formula & case & functional & remark & isotropic ²⁷Al hyperfine coupling a [MHz] & axial ²⁷Al hyperfine coupling b (A∥ = a + 2b) [MHz] \\
\hline
corundum (Al2O3) & Zn-Zr pair (Zn_Al–Zr_Al), charge -1, spin 1/2, about C1 symmetry, nucleus: Al with 6 O at 1.85 to 2.01 Å, 3.52 Å from the atom with the most spin & HSE06 & the isotropic part lacks core polarization & 23.3 & 1.33 \\
w-AlN & Zr-vacancy pair (Zr_Al–Vac_Al), charge -1, spin 1/2, about C1 symmetry, nucleus: Al with 4 N at 1.87 to 1.90 Å, 1.87 Å from the atom with the most spin & DD-PBE0 on HSE06 geometries & the isotropic part lacks core polarization & -29.4 & 1.09 \\